First-principles data

ZrSe2 (Fm-3m) was studied in WC, where its mean Fermi velocity equals 3.514 10⁵ m/s.
Within r2SCAN, MgHfO3 (R32) (remark: doubtful) is found to have a mean electron effective mass of 0.92 m_e.
Within PBEsol, RuIr4Co3 (P2, No. 3) (strained +6.75% in shear between [001] and [010]) is found to have a density of states within about 0.2 eV of the Fermi level of 1.289 states/eV per atom, a spin polarisation near the Fermi level of 1.85 %, a largest spin moment on one atom of 1.189 μB, an energy relative to the unstrained cell of 37.26 meV/atom and a shear stress of 13.75 GPa.
Within PBE, NiAs-type MoN (P63/mmc, No. 194) is found to have a lowest optical phonon at the zone centre (negative if imaginary) of 148.8 cm⁻¹.